## YAgZnGa2 [I-4m2]
r²SCAN results
unscreened plasma energy of free electrons: 5.90 eV
least unscreened plasma energy over polarisations: 5.39 eV
lowest plasmon: 13.34 eV
plasmonic quality −ε1/ε2 at 633 nm: 0.16
sunlight absorbed by an opaque piece: 40 %
daylight through a 10 nm film: 31 %